DFT results

[HSE] Sc₅Ni₄Zn(110) slab [P4/mmm], 6.7 Å slab: work function = 3.59 eV
[r²SCAN] YCu₄(001) slab [I4/mmm], 6.7 Å slab: work function = 3.52 eV
[HSE] face-centered cubic Pt(311) slab, 5.9 Å slab: work function = 6.09 eV; vs experimental value: Pt (Fm-3m): work function = 5.6 eV (approximate value)
[r²SCAN] SrMg₂Ag, (001) surface slab, around 13 angstroms thick, outermost magnesium swapped out for lithium: work function = 2.81 eV
[r²SCAN] HfNb₁₁(010) slab [Cmmm], 7.0 Å slab: work function = 4.69 eV
[r2SCAN+SOC] Ta₂Pd₃(110) slab [I4/mmm], 4.0 Å slab: work function = 4.26 eV
[GGA-PBEsol] Hf₃NbCN₂(100) slab [I4mm], 11.2 Å slab: work function = 3.14 eV
[r2SCAN+SOC] Mg₄AgGa₅(110) slab [P4/mmm], 8.4 Å slab: work function = 3.92 eV
[r²SCAN] W₂Mo₃(110) slab [I4/mmm], 4.4 Å slab: work function = 4.52 eV
[GGA-PBEsol] Ca2Ir2In [P4/mbm], (100) surface, 10.3 Å film: work function = 3.06 eV
[GGA-PBEsol] Ti₆Ni₂N(100) slab [C2/m], 5.0 Å slab: work function = 4.58 eV
[GGA-PBEsol] HfZr2NbN4 [R3m], (11-20) surface, 6.4 Å film: work function = 3.15 eV
[PBEsol+SOC] URhIn(101̄0) slab [P6̄2m], 6.2 Å slab: work function = 3.28 eV
[HSE] NiCu [I41/amd], (001) surface, 5.2 Å film (remark: doubtful): work function = 4.22 eV
[HISS] PdAg₈(110) slab [I4/mmm], 12.1 Å slab: work function = 4.14 eV
[r²SCAN] Hf₂Au₂In(101) slab [P4₂/mnm], 10.2 Å slab: work function = 3.94 eV
[r²SCAN] CaAuAs [P-6m2], (11-20) surface, 19.5 Å film: work function = 3.87 eV
[DFT-LDA] TiTaWRu(110) slab [P4mm], 17.7 Å slab: work function = 4.82 eV
[GGA-PBEsol] Ta₅Mo₂(100) slab [I4/mmm], 6.4 Å slab: work function = 4.02 eV
[r2SCAN-L] Pd₃Te(110) slab [I4̄], 14.4 Å slab: work function = 4.50 eV
[rev-vdW-DF2] MgSn5 [P-62m], (10-10) surface, 14.8 Å film: work function = 4.14 eV
[HISS] CoPt₂Ni₂Si₄(112̄0) slab [P3m1], 7.8 Å slab: work function = 4.94 eV
[r²SCAN] In₆TeS₂Se₃, Cl_Se (site 1 of 3) in a sheet, doped with 16.7% chlorine (remark: doubtful): work function = 3.88 eV
[GGA-PBEsol] Ge₃C, (112̄0) surface slab, approx. thickness: 7 Å, orientation: {110} (parent cubic basis): work function = 4.49 eV